Computed values

r²SCAN+rVV10 predicts that the etch step HF(g) → F (on 1 In) + H (on 1 O) (HF splitting its H-F bond, starting over In and O) on hydroxylated bixbyite In2O3(111), with 3.4 bridging OH per nm² (simulation cell of 1.78 nm²) (remark: not checked against measurements) has a reactant adsorption energy (negative if bound) of -1.05 eV and a product energy relative to the separated reactants of -1.55 eV. RPBE//rev-vdW-DF2 gives an adlayer of atomic Si on Si-terminated HfSi(210) (axes b < c < a) (1.07 nm² cell) (remark: not checked against measurements) a mean energy of formation per adsorbate from SiH4(g) and H2(g) at 0.9 per nm² of 0.17 eV, a mean energy of formation per adsorbate from SiH4(g) and H2(g) at 15.0 per nm² of -0.03 eV, a mean energy of formation per adsorbate from SiH4(g) and H2(g) at 16.8 per nm² of 0.10 eV and a mean energy of formation per adsorbate from SiH4(g) and H2(g) at 18.7 per nm² of 0.20 eV.